Computed values

tin-doped Si₃Ge (P-4m2) containing 2.5×10²⁰ cm⁻³ of substitutional Sn_Si (0.694% of that sublattice) (ordered alloy, periodic array of neutral dopants, site beside 2 Si and 2 Ge, at the undoped r2SCAN lattice, site symmetry mm2, no spin-orbit coupling) was studied in r2SCAN (remark: not checked against measurements; another form is close in energy, and other methods may prefer it), where its band velocity relative to the undoped band's (corrected for the array's band folding, conduction band, at the level that one electron per dopant would reach) equals 1, its spectral weight kept by the unfolded band (conduction band, at the level that one electron per dopant would reach) equals 100 %, its share of the band on Sn (conduction band, at the level that one electron per dopant would reach) equals 0.6 % and its share of the band on the replaced atom before doping (conduction band, at the level that one electron per dopant would reach) equals 0.5 %.